We ran HSE06 on Tc incorporated on the Ti sublattice (TcTi) in rutile TiO2 (charge -2, spin 3/2, about Cs symmetry, nucleus: Ti with 6 O at 2.00 to 2.03 Å, 3.58 Å from the atom with the most spin) (remark: hardly checked against measurements for such a metal; this charge is never the stable one; much of the isotropic part may be the PAW potential's error; the orbital term is left out, and may be large) and found that its ⁴⁷Ti Fermi contact term a_iso is 9.29 MHz.
We ran r²SCAN on HSE06 geometries on the complex formed by Ti incorporated on the Hf sublattice and F incorporated on the O sublattice (TiHf–FO) in ordered Hf0.5Zr0.5O2 [Pc] (polar orthorhombic phase, Hf and Zr in alternate (001) planes, charge -1, spin 1, on the O site with 2 Hf and 1 Zr at a mean 2.11 Å, about C1 symmetry, nucleus: Ti with 6 O at 2.16 to 2.40 Å and 1 F at 2.19 Å, part of the defect and with the most spin) (remark: transition-metal guests' couplings missed their lab check; much of the isotropic part may be the PAW potential's error; the orbital term is left out, and may be large; in a test radical the isotropic part was over 25% off the all-electron value) and found that its ⁴⁷Ti Fermi contact term a_iso is 21.1 MHz.